[LAK on r2SCAN+rVV10 geometries] 2H-MoSe2:S (P63/mmc, 6.25% Se-site substitution, [S] = 2.0×10²¹ cm⁻³), bulk layered compound, periodic impurities in the neutral charge state, lattice vectors from r2SCAN+rVV10 before doping, SOC off (remark: not checked against measurements): doping-induced shift of the lowest level of the split conduction band edge = 0.006 eV, spectral weight (split conduction band edge, lowest level) = 87 %, shift of the second-lowest split CBM level upon doping = 0.062 eV, fraction of conduction-band-edge spectral weight in the second lowest of the split levels = 8 %
[DFT-r2SCAN] MgZnO2 in space group Pmc2₁ doped to 2.6×10²¹ cm⁻³ with Mo on the Mg sublattice (12.5% of sites), ordered alloy, periodic array of neutral dopants, at the undoped r2SCAN lattice, site symmetry 1, no spin-orbit coupling (remark: not checked against measurements; the host is distorted throughout the cell; another form is close in energy, and other methods may prefer it; the conduction band edge is ill-defined): ΔE on doping (lowest sublevel of the split CB edge, majority spin) = -1.089 eV, spectral weight of the lowest majority-spin level of the split conduction band minimum = 42 %, change in energy on doping of the second-lowest component of the split majority-spin conduction band edge = 0.822 eV, second-lowest split CB-edge level spectral weight, majority spin = 34 %
[DFT-r2SCAN] Ti-substituted Ge (Fd-3m, dopant site fraction 3.12%, dopant density 1.4×10²¹ cm⁻³), neutral dopants in a periodic supercell, undoped r2SCAN lattice parameters, without SOC, CBM taken at L (remark: not checked against measurements): doping-induced shift of the lowest level of the split conduction band edge = 0.056 eV, spectral weight (split conduction band edge, lowest level) = 65 %, shift of the second-lowest split CBM level upon doping = 0.537 eV, fraction of conduction-band-edge spectral weight in the second lowest of the split levels = 10 %, energy shift upon doping of the third-lowest level of the split conduction band minimum = 1.523 eV, spectral weight of the third-lowest split conduction-band-edge level = 9 %
[TASK on r2SCAN geometries] P63mc phase of AlN incorporating 1.3×10²¹ Sb atoms per cm³ in place of 2.78% of its N atoms, periodic dopants in charge state q = 0, undoped lattice parameters from r2SCAN, w/o SOC (remark: not checked against measurements): doping-induced shift of the lowest level of the split conduction band edge = -0.121 eV, spectral weight (split conduction band edge, lowest level) = 82 %, shift of the second-lowest split CBM level upon doping = 1.323 eV, fraction of conduction-band-edge spectral weight in the second lowest of the split levels = 8 %
[TASK on r2SCAN geometries] ZnO (P63mc) with Pb on 2.78% of the Zn sites (1.2×10²¹ cm⁻³), periodic array of neutral dopants, at the undoped r2SCAN lattice, no spin-orbit coupling (remark: not checked against measurements; the conduction band edge is ill-defined): doping-induced shift of the lowest level of the split conduction band edge = -1.687 eV, spectral weight (split conduction band edge, lowest level) = 25 %, shift of the second-lowest split CBM level upon doping = 0.421 eV, fraction of conduction-band-edge spectral weight in the second lowest of the split levels = 72 %
[DFT-r2SCAN] heavily doped InSb (F-43m) with 1.56% substitution of Sb by C ([C] = 2.3×10²⁰ cm⁻³), ordered neutral dopants, r2SCAN+rVV10 lattice parameters of the pristine host, spin-orbit coupling neglected (remark: not checked against measurements; the doped cell's gap is inverted): doping-induced shift of the lowest level of the split conduction band edge = -0.124 eV, spectral weight (split conduction band edge, lowest level) = 88 %, shift of the second-lowest split CBM level upon doping = 0.544 eV, fraction of conduction-band-edge spectral weight in the second lowest of the split levels = 8 %
[HSE06 on r2SCAN geometries] SiGe (F-43m) with S on 1.56% of the Ge sites (3.7×10²⁰ cm⁻³), ordered alloy, periodic array of neutral dopants, at the undoped r2SCAN lattice, site symmetry -43m, no spin-orbit coupling (remark: not checked against measurements; another form is close in energy, and other methods may prefer it; its carriers are neither clearly free nor bound; the conduction band edge is ill-defined): doping-induced shift of the lowest level of the split conduction band edge = -0.293 eV, spectral weight (split conduction band edge, lowest level) = 33 %, shift of the second-lowest split CBM level upon doping = 0.035 eV, fraction of conduction-band-edge spectral weight in the second lowest of the split levels = 37 %, energy shift upon doping of the third-lowest level of the split conduction band minimum = 0.162 eV, spectral weight of the third-lowest split conduction-band-edge level = 29 %
[TASK on r2SCAN geometries] AlAs (F-43m) with Se on 3.12% of the As sites (6.8×10²⁰ cm⁻³), periodic array of neutral dopants, at the undoped r2SCAN lattice, no spin-orbit coupling (remark: not checked against measurements): doping-induced shift of the lowest level of the split conduction band edge = -0.173 eV, spectral weight (split conduction band edge, lowest level) = 32 %, shift of the second-lowest split CBM level upon doping = -0.037 eV, fraction of conduction-band-edge spectral weight in the second lowest of the split levels = 67 %
[HSE06 on r2SCAN geometries] SiGe (F-43m) with Se on 3.12% of the Si sites (7.3×10²⁰ cm⁻³), ordered alloy, periodic array of neutral dopants, at the undoped r2SCAN lattice, site symmetry -43m, no spin-orbit coupling (remark: not checked against measurements; its carriers are neither clearly free nor bound; the conduction band edge is ill-defined): doping-induced shift of the lowest level of the split conduction band edge = -0.354 eV, spectral weight (split conduction band edge, lowest level) = 33 %, shift of the second-lowest split CBM level upon doping = 0.006 eV, fraction of conduction-band-edge spectral weight in the second lowest of the split levels = 37 %, energy shift upon doping of the third-lowest level of the split conduction band minimum = 0.199 eV, spectral weight of the third-lowest split conduction-band-edge level = 28 %